crystal; space group; system; theory; moles of Li atoms taken up per mole of host formula units
YNbO4; P2/c; element: Li; the filling of voids (a learned potential's choice of filling); 1
V3O4; I4/mmm; -; the filling of voids (the only filling that fitted); 1
YV4O8; P21/c; element: Li; the filling of voids (a learned potential's choice of filling); 1